Calculated properties

formula & case & theory & remark & result \\
\hline
initially bare Si(100), with buckled dimers (p(2×2)), after adsorbing 3.4 Cl per nm² & reaction Cl(g) → Cl(surface), 1.18 nm² cell & RPBE//r2SCAN+rVV10 & r2SCAN+rVV10 missed its lab check on metals & average reaction energy from zero to this coverage -3.66 eV \\
previously bare (111) facet of bixbyite-phase In$_2$O$_3$ on which O atoms at an areal density of 0.6 nm⁻² have each been replaced with 2 Cl & reaction O(surface) + Cl2(g) → 2 Cl(surface) + 1/2 O2(g), 1.78 nm² slab cell & HSE06//r2SCAN+rVV10 & not checked against measurements & average reaction energy from zero to this coverage -2.27 eV \\
N-covered Al(111) at a coverage of 7.3 N atoms/nm², starting from the clean surface & reaction N(g) → N(surface), 0.83 nm² slab cell & rev-vdW-DF2//r2SCAN+rVV10 & r2SCAN+rVV10 missed its lab check; a rebuilt layer, which a real surface needn't reach & average reaction energy from zero to this coverage -6.80 eV \\
initially clean rutile SnO$_2$(110) with 4.7 adsorbed HCl molecules per nm² & reaction HCl(g) → HCl(surface, split or whole), 1.29 nm² slab cell & rev-vdW-DF2//r2SCAN+rVV10 & not checked against measurements; sensitive to the slab's thickness & average reaction energy from zero to this coverage -1.83 eV; incremental reaction energy, averaged from 3.1 per nm² up to this coverage -1.48 eV \\
structurally rearranged OH-functionalized amorphous InGaZnO$_4$ surface following OH-to-F ligand exchange at 6.9 nm⁻² & reaction OH(surface) + HF(g) → F(surface) + H2O(g), 1.16 nm² slab cell & HSE06//r2SCAN+rVV10 & not checked against measurements; one patch of a glass that a learned potential made & average reaction energy from zero to this coverage -0.17 eV; incremental reaction energy, averaged from 5.2 per nm² up to this coverage -0.02 eV \\
initially bare Cu(111), after adsorbing 27.3 H per nm² & reaction H(g) → H(surface), 0.66 nm² cell & RPBE//r2SCAN+rVV10 & r2SCAN+rVV10 missed its lab check; a rebuilt layer, which a real surface needn't reach & average reaction energy from zero to this coverage -2.06 eV \\
wurtzite ZnO(0001), hydroxylated at 5.6 bridging OH per nm², with Cl substituted for 3.7 OH per nm² & reaction OH(surface) + 1/2 Cl2(g) → Cl(surface) + 1/2 O2(g) + 1/2 H2(g), 1.08 nm² slab cell & HSE06//r2SCAN+rVV10 & not checked against measurements; the polar slab has an unscreened field & average reaction energy from zero to this coverage 0.56 eV \\
initially bare Mo(100), after adsorbing 5.1 S per nm² & reaction S(g) → S(surface), 0.79 nm² cell & r2SCAN+rVV10 & this method missed its lab check; r2SCAN+rVV10's magnetism here may be an artefact & average reaction energy from zero to this coverage -6.98 eV \\